Calculated properties

Within DFT-r2SCAN, Cu3Au2Ga (Cmmm) is found to have a 4p orbital population per Ga atom (occupied states) of 2.7 and a Ga 4p-band center vs. E_F (occupied states) of -4.19 eV.

Cd4CrPaO8 (R3m) was studied in r2SCAN+U, where its 5f orbital population per Pa atom (occupied states) equals 1.4, its mean energy of the filled protactinium 5f states measured from the valence band edge equals -3.24 eV, its 2p orbital population per O atom (occupied states) equals 5.0 and its mean energy of the filled oxygen 2p states measured from the valence band edge equals -2.78 eV.

ThReB4 (Cmmm) was studied in DFT-r2SCAN, where its 2p orbital population per B atom (occupied states) equals 2.4 and its B 2p-band center vs. E_F (occupied states) equals -4.69 eV.

WCrB (Pmma) was studied in DFT-r2SCAN, where its 5d orbital population per W atom (occupied states) equals 4.8, its W 5d-band center vs. E_F (occupied states) equals -3.72 eV, its 3d orbital population per Cr atom (occupied states) equals 5.2, its Cr 3d-band center vs. E_F (occupied states) equals -2.38 eV, its 2p orbital population per B atom (occupied states) equals 2.6 and its B 2p-band center vs. E_F (occupied states) equals -4.65 eV.

CePaN2Te (I4mm) was studied in DFT-r2SCAN, where its 5f orbital population per Pa atom (occupied states) equals 1.6, its mean energy of the filled protactinium 5f states measured from the valence band edge equals -3.07 eV, its 2p orbital population per N atom (occupied states) equals 3.7, its mean energy of the filled nitrogen 2p states measured from the valence band edge equals -3.80 eV, its 5s orbital population per Te atom (occupied states) equals 1.7 and its mean energy of the filled tellurium 5s states measured from the valence band edge equals -11.62 eV.

Within r2SCAN+rVV10, C14H13N3O2 (P-1) is found to have a 2p orbital population per C atom (occupied states) of 2.7, a mean energy of the filled carbon 2p states measured from the valence band edge of -4.83 eV, a 1s orbital population per H atom (occupied states) of 0.7, a mean energy of the filled hydrogen 1s states measured from the valence band edge of -5.35 eV, a 2p orbital population per O atom (occupied states) of 4.5 and a mean energy of the filled oxygen 2p states measured from the valence band edge of -3.59 eV.

Ag4Al (P213) was studied in DFT-r2SCAN, where its 4d orbital population per Ag atom (occupied states) equals 9.8, its Ag 4d-band center vs. E_F (occupied states) equals -5.02 eV, its 3p orbital population per Al atom (occupied states) equals 2.8 and its Al 3p-band center vs. E_F (occupied states) equals -3.21 eV.

Within DFT-r2SCAN, Li2Nb4O11 (C2/c) is found to have a 4d orbital population per Nb atom (occupied states) of 2.5, a mean energy of the filled niobium 4d states measured from the valence band edge of -3.68 eV, a 2p orbital population per O atom (occupied states) of 4.9 and a mean energy of the filled oxygen 2p states measured from the valence band edge of -2.24 eV.